When the reaction O-CrO2Cl* + H2O → O-CrO2(OH)* + HCl (co-reactant's ligand exchange; following O-H* + CrO2Cl2 → O-CrO2Cl* + HCl; the grafted Cr is bonded to one O of the surface) on hydroxylated (101) surface of α-cristobalite SiO2, 4.9 OH nm⁻², all single silanols (surface supercell of 1.63 nm²) is calculated with r²SCAN+rVV10 (remark: this method missed its lab check on barriers), the activation energy from the adsorbed state is 0.79 eV, the E_TS − E(separated reactants) is 0.11 eV, the barrier for the back reaction of the adsorbed products is 0.27 eV and the effective energy barrier including the desorption step (largest climb from any state to any later state) is 0.89 eV.
When the etch step (*Ge)2(*GeBr)GeBr + MeOH(g) → (*Ge)2(*GeBr)Ge(OCH3) + HBr(g) (MeOH replacing Br) on Ge(100)-2×1 with the dangling bond of every dimer atom saturated by one Br (in-plane cell area of 1.28 nm²) is calculated with RPBE//r²SCAN+rVV10 (remark: r2SCAN+rVV10 missed its lab check on barriers; the saddle may be that of another motion), the activation energy from the adsorbed state is 1.54 eV, the energy of the transition state with respect to the infinitely separated reactants is 1.61 eV, the transition-state energy relative to the adsorbed products is 0.72 eV and the overall E_a (max. rise from any state to a later one, incl. desorption) is 1.61 eV.
We ran RPBE//r²SCAN+rVV10 on the etch step (*N)2(*NH)SiCl + HF(g) + NH3(g) → (*N)2SiClF + *NH2 + NH3(g) (HF breaking the Si-N back bond (to *NH), with NH3 as the proton's relay) on (0001)-oriented β-Si3N4 capped with Cl and NH at respective areal densities of 6.0 and 6.0 per nm² (in-plane cell area of 1.50 nm²) (remark: r2SCAN+rVV10 missed its lab check on barriers; other bonds change too; the path runs on past a lower adduct; the saddle may be that of another motion) and found that its barrier height referenced to an intermediate is 2.87 eV, its energy of the transition state with respect to the infinitely separated reactants is 2.00 eV, its backward barrier from a reaction intermediate is 1.79 eV and its overall E_a (max. rise from any state to a later one, incl. desorption) is 2.87 eV.
We ran RPBE//r²SCAN+rVV10 on the etch step I(g) → I (on its neighbour Si and a further Si), with the surface's Si-Si parted (the first reaction of I• near the Si-Si back bond of (*Si)2(*SiH)SiI) on Si(100) 2×1 with both atoms of every dimer bearing one H (cell area 1.18 nm²) (remark: r2SCAN+rVV10 missed its lab check on barriers; a barrierless path may exist; a lower path may exist; another bond may react more easily; semilocal DFT tends to lower or remove radicals' barriers; the gas has taken charge in one state, which semilocal DFT tends to put too low; the saddle may be that of another motion) and found that its activation energy from the adsorbed state is 0.41 eV.
We ran r²SCAN+rVV10 on the reaction H* + H* → H2(g) (recombinative desorption) at neighbouring atoms of two dimers in one row (Ge-H and Sn-H) on hydrogen-covered germanium (001) 2×1 surface (surface supercell of 2.56 nm²) (remark: this method missed its lab check on barriers) and found that its activation energy barrier (E_a) is 1.33 eV and its barrier for the back reaction of the adsorbed products is 0.18 eV.
When the reaction O-H* + Al2Cl6 → O-Al2Cl5* + HCl (first ligand exchange) on hydroxylated α-Al2O3(0001) surface bearing 15.3 bridging OH per nm² (simulation cell of area 1.37 nm²) is calculated with HSE06-D3(BJ)//r²SCAN+rVV10 (remark: r2SCAN+rVV10 missed its lab check on barriers; a barrierless path may exist; a higher saddle may lie on the way), the activation energy from the adsorbed state is 1.21 eV and the barrier height measured from the separated reactants is -2.38 eV.
When the etch step (*Ge)2GeH2 → the surface without it + GeH2(g) (GeH2 leaving; once the site has reacted with 1 H2) on (100)-oriented Si0.5Ge0.5 with a 2×1 surface whose dimer atoms each carry one H (in-plane cell area of 1.22 nm²) is calculated with RPBE//r²SCAN+rVV10 (remark: r2SCAN+rVV10 missed its lab check on barriers; no saddle was found; one random arrangement of the alloy), the activation energy barrier is 2.78 eV.
We ran RPBE//r²SCAN+rVV10 on the reaction SiH4(g) → SiH3* + H* (dissociative adsorption) at the two atoms of one dimer (bare As and bare As) on clean InAs(001)-β2(2×4) (the dimer is a top one, 2.96 nm² cell) (remark: r2SCAN+rVV10 missed its lab check on barriers) and found that its activation energy from the adsorbed state is 1.57 eV, its E_TS − E(separated reactants) is 1.70 eV, its backward reaction barrier is 1.24 eV and its overall activation energy, largest rise from any state to a later one is 1.70 eV.
When the reaction H2(g) + Cl* → H* + HCl(g) (exchange with a surface group; the molecule's H atom bonds to the surface group's Cl atom, and the rest of the molecule stays on the surface) at a surface Ga atom on otherwise clean GaN(10-10) (a neighbouring N bears H, 1.32 nm² cell) is calculated with r²SCAN+rVV10 (remark: not checked against measurements; the products lie above the transition state; the saddle covers only part of the step), the activation energy from the adsorbed state is 0.64 eV, the E_TS − E(separated reactants) is 0.45 eV and the effective energy barrier including the desorption step (largest climb from any state to any later state) is 1.43 eV.
We ran r²SCAN+rVV10 on the reaction O-H* + Zr(MeCp)2Me(OMe) → O-Zr(MeCp)2Me* + MeOH (first ligand exchange) on hydroxylated monoclinic ZrO2(-111), with 4.5 bridging OH per nm² (simulation cell of area 1.33 nm²) (remark: this method missed its lab check on barriers; a higher saddle may lie on the way) and found that its activation energy from the adsorbed state is 0.69 eV, its barrier height measured from the separated reactants is -1.11 eV, its transition-state energy relative to the adsorbed products is 0.21 eV and its overall E_a (max. rise from any state to a later state, incl. desorption) is 0.88 eV.